Computed values

When the V_Zr^{0} defect in Zr3TiIn3Se8 [R-3m] (30-atom supercell) is calculated with HISS, the electronic DOS in a window of about ±0.4 eV centered on the Fermi energy is 0.244 states/eV per atom.
We ran HSE06 hybrid DFT on Sb substituting for Sn in Ba3Pt4Sn4 [I-43m] (12.5% Sb) and found that its electronic DOS in a window of about ±0.4 eV centered on the Fermi energy is 0.463 states/eV per atom.
When the Si_Ge^{0} defect (site 1 of 4) in Sn7Ge4Si [P3m1] (36-atom supercell) is calculated with r2SCAN+SOC, the electronic DOS in a window of about ±0.4 eV centered on the Fermi energy is 0.099 states/eV per atom.
We ran v2-sregTM on the S_P defect in chromium(III) phosphide [P-6m2] (5.56% S doping) and found that its electronic DOS in a window of about ±0.4 eV centered on the Fermi energy is 0.567 states/eV per atom.
We ran HSE06 hybrid DFT on V5Ni [Cmmm] and found that its electronic DOS in a window of about ±0.4 eV centered on the Fermi energy is 0.780 states/eV per atom.
When Sr substituting for La (6-fold site) in La3Pt9AlB2 [P-3m1] (1 in 6) is calculated with r2SCAN+SOC, the electronic DOS in a window of about ±0.4 eV centered on the Fermi energy is 0.218 states/eV per atom.
We ran HSE06 hybrid DFT on the V_Mg^{0} defect (8-fold site) in Mg4Rh2AuCu [R-3m] (32-atom supercell) and found that its electronic DOS in a window of about ±0.4 eV centered on the Fermi energy is 0.302 states/eV per atom.
When the Zn_Al defect in Ti2VIr2CoAl2 [P-4m2] (1 out of 8) is calculated with r2SCAN meta-GGA, the electronic DOS in a window of about ±0.4 eV centered on the Fermi energy is 0.210 states/eV per atom, the spin polarization ratio near the Fermi energy is 49.87 %, the total spin magnetic moment of the cell is 15.03 μB and the largest atomic spin magnetic moment is 2.240 μB.
We ran MS0 on P substituting for N (site 1 of 6) in Al3B4N6As [R3m] (4.17% P) and found that its electronic DOS in a window of about ±0.4 eV centered on the Fermi energy is 0.042 states/eV per atom.
We ran GGA-PBEsol on the V_Mo^{0} defect in ordered W0.5Mo0.5Pt [P4/mmm] (32-atom supercell) (remark: doubtful: the average over energy may be far from the value at the Fermi level itself, and can even change the other way) and found that its electronic DOS in a window of about ±0.4 eV centered on the Fermi energy is 0.767 states/eV per atom.
We ran HISS on the V_Al^{0} defect in Hf2RhAl3 [R-3m] (24-atom supercell) and found that its electronic DOS in a window of about ±0.4 eV centered on the Fermi energy is 0.514 states/eV per atom.
We ran HSE06 hybrid DFT on AgAl7 [R-3m] and found that its electronic DOS in a window of about ±0.4 eV centered on the Fermi energy is 0.310 states/eV per atom.
When the Ir_Rh defect in RuRhAl2 [Fm-3m] (1 out of 8) is calculated with AM05 (remark: doubtful), the electronic DOS in a window of about ±0.4 eV centered on the Fermi energy is 0.431 states/eV per atom.
When the N_C defect (next to 6 Ti) in Ti2W2AlC3 [P-6m2] (5.56% N doping) is calculated with GGA-PBEsol, the electronic DOS in a window of about ±0.4 eV centered on the Fermi energy is 0.511 states/eV per atom.
When Ir substituting for Si (site 1 of 3) in Mg9Si5 [P63/m] (1 in 10) is calculated with r2SCAN meta-GGA, the electronic DOS in a window of about ±0.4 eV centered on the Fermi energy is 0.261 states/eV per atom.
We ran GGA-PBEsol on the V_Pd^{0} defect in PdZn5 [P-62m] (36-atom supercell) and found that its electronic DOS in a window of about ±0.4 eV centered on the Fermi energy is 0.258 states/eV per atom.
We ran GGA-PBEsol on the Al_B defect (9-fold site) in Ta3B4 [Immm] (1 out of 20) and found that its electronic DOS in a window of about ±0.4 eV centered on the Fermi energy is 0.281 states/eV per atom.
We ran r2SCAN+SOC on Sr2Cu3InSn4 [P-4m2] and found that its electronic DOS in a window of about ±0.4 eV centered on the Fermi energy is 0.313 states/eV per atom.
We ran HSE06 hybrid DFT on a neutral Pt vacancy (next to 6 Fe and 6 Ni) in Fe4Pt3Ni5 [Amm2] (24-atom cell) and found that its electronic DOS in a window of about ±0.4 eV centered on the Fermi energy is 0.254 states/eV per atom, its spin polarization ratio near the Fermi energy is -29.96 %, its total spin magnetic moment of the cell is 37.46 μB and its largest atomic spin magnetic moment is 3.516 μB.
We ran SOGGA on the B_i^{0} defect in Sc3Pd12Al [P4/mmm] (32-atom supercell) and found that its electronic DOS in a window of about ±0.4 eV centered on the Fermi energy is 0.502 states/eV per atom.
We ran optPBE-vdW on the V_Rh^{0} defect in BaRh2Zn2 [I4/mmm] (25-atom supercell) and found that its electronic DOS in a window of about ±0.4 eV centered on the Fermi energy is 0.466 states/eV per atom.
When the In_Pt defect in WPt2 [Immm] (25% In doping) is calculated with HSE06 hybrid DFT, the electronic DOS in a window of about ±0.4 eV centered on the Fermi energy is 0.469 states/eV per atom.
We ran mBEEF on YTi3Pd12 [P4/mmm] and found that its electronic DOS in a window of about ±0.4 eV centered on the Fermi energy is 0.243 states/eV per atom.
We ran GGA-PBEsol on Sc2IrAg [Fm-3m] and found that its electronic DOS in a window of about ±0.4 eV centered on the Fermi energy is 0.623 states/eV per atom.